Calculated properties

Within HISS, interstitial-type H defect near the boundary of non-crystalline HfO<sub>2</sub> on non-crystalline In<sub>3</sub>GaZn<sub>2</sub>O<sub>8</sub> (0.6 Å from interface 1 in a-HfO<sub>2</sub>, bonded to 1 O for q = +1 and to 2 Hf + 1 Zn for q = -1) (remark: one site in one model; a metastable level in HSE06; the same calculation in HSE06 missed its lab check) is found to have a (0/-1) charge transition level above the VBM of amorphous In<sub>3</sub>GaZn<sub>2</sub>O<sub>8</sub> of 1.90 eV. Within TASK, near-interfacial V_O defect with one N atom added, a-Al<sub>2</sub>O<sub>3</sub> on a-In<sub>3</sub>GaZn<sub>2</sub>O<sub>8</sub> (0.4 Å into the a-In<sub>3</sub>GaZn<sub>2</sub>O<sub>8</sub> from interface 1) (remark: one site in one model; the glass itself may hold the carrier; the passivant doesn't stay bonded at the defect; the same calculation in HSE06 missed its lab check) is found to have a (+2/+1) charge transition level above the VBM of amorphous In<sub>3</sub>GaZn<sub>2</sub>O<sub>8</sub> of 0.27 eV.